First-principles data

formula & symmetry & theory & incompressibility [GPa] \\
\hline
V$_{2}$B$_{3}$ & Cmcm, no. 63 & r²SCAN & 294 \\
BeZnGa$_{4}$SnGeP$_{8}$ & P-42$_{1}$m, no. 113 & r²SCAN & 85 \\
Ta$_{2}$N$_{3}$F & P-1, no. 2 & r²SCAN & 216 \\
Hf$_{9}$HgSn$_{2}$ & P6$_{3}$/mmc, no. 194 & r²SCAN & 119 \\